r2SCAN meta-GGA run on Li3SbS4 (space group Pmn21) finished: formation energy = -1.00 eV/atom
r2SCAN meta-GGA run on CaPdF6 (calcium palladium fluoride) (space group R-3) finished: formation energy = -2.54 eV/atom
r2SCAN meta-GGA run on Ti4NiSi (titanium nickel silicide) (space group P4/mcc) finished: formation energy = -0.47 eV/atom
r2SCAN+rVV10 run on ZnMn3Te4 (zinc manganese telluride) (space group P-43m), (100) surface plane finished: surface energy = 0.48 J/m2
r2SCAN meta-GGA run on BaSrPb2O6 (space group Pmc21) finished: calculated band gap = 0.79 eV
r2SCAN meta-GGA run on Rh4GaGe3 (rhodium gallium germanide) (space group R3), (01-12) surface plane finished: surface energy = 1.33 J/m2
r2SCAN+rVV10 run on AgGa5Se8 (silver gallium selenide) (space group P-42m) finished: density = 5.28 g/cm³, energy above competing phases = 6 meV/atom, cohesive energy = 3.49 eV/atom
r2SCAN+rVV10 run on PaMnSi2 (protactinium manganese silicide) (space group Cmcm) finished: formation energy = -0.54 eV/atom